Task: estimate the AM05 result for L12 TiCo3 (Pm-3m).
Answer: density of states within about 0.2 eV of the Fermi energy 1.318 states/eV per atom, average band velocity magnitude at EF 2.271 10⁵ m/s, spin polarization around the Fermi energy -45.79 % and largest local spin magnetic moment μ_spin 0.951 μ_B

Q: What does r²SCAN give for W(Ta) in vanadium tantalum carbide VTaC2 (R-3m, no. 166) (substituted fraction x = 1/7)?
A: The density of states within about 0.4 eV of the Fermi energy is 0.428 states/eV per atom.

Q: What does MACE-MPA-0 (machine-learned potential) give for neutral Sn(i) in strontium tin arsenide SrSn2As2 (R-3m, no. 166) (referenced to the elemental phases, 35 atoms per supercell, biaxial ε∥ = +1.6% in (0001))?
A: The E_form is 2.1 eV.

Q: What does PBE give for the (101) face of barium chromium arsenide BaCr2As2 (I4/mmm, no. 139) (11.5-Å-thick slab) (remark: not the ground state)?
A: The work function φ is 3.7 eV.